GaAl2PSb2 (P3m1), +2.4% biaxial strain in the (0001) plane / B3LYP / calculated band gap Eg 0.00 eV
tetragonal ordered Ti2CoAl0.5Ga2.5 (I4mm) / DFT (PBEsol) / energy relative to the composition-weighted average of Ti2CoAl3 and Ti2CoGa3 in their P4/mmm forms -11.96 meV atom⁻¹ / Poisson's ratio (Voigt–Reuss–Hill average) 0.267 / aggregate compressional wave velocity VP 6.044 km s⁻¹ / polycrystalline shear wave velocity 3.407 km s⁻¹ / Debye temperature from elastic constants 468.8 K
monoclinic Cs2SnCd2Te4 (C2/m) / PET-OMat-S (machine-learned potential) / bulk modulus B 17 GPa
Sr2SBr2 (R-3m) / rVV10 / formation energy from the elements -2.37 eV per atom
tetragonal TiGaAl (P4/nmm), with the lattice vectors of HfGaAl / HSE06 hybrid DFT / calculated band gap Eg 0.00 eV
trigonal Cs2PdF6 (P-3m1) / HSE06 hybrid DFT / calculated smallest valence-to-conduction band gap at the same k-point 4.722 eV
tetragonal PtZn2In (I-4m2), with the lattice vectors of PtAu2In / AM05 / density of states N(E) averaged over approximately EF ± 0.2 eV 0.302 states/eV per atom / avg. Fermi velocity vF 8.176 10⁵ m/s
monoclinic Ir3Ni2 (C2/m) / PET-OMat-S (machine-learned potential) (remark: without LO-TO splitting) / highest-frequency Γ mode without LO–TO splitting 223 cm⁻¹